Calculated properties

huntite-type neodymium gallium borate, substitutional Si on the Ga site, defect formation energy minimized over growth conditions by r2SCAN with HSE06 band edges -> ΔE$_f$(q = +1) with the Fermi energy at the VBM -2.24 eV, ΔE$_f$(q = -1) with the Fermi energy at the VBM 9.19 eV
Mg2CrTaN4 [P2/m], neutral Cr vacancy, Cr-rich by r²SCAN -> ΔE$_f$ 5.6 eV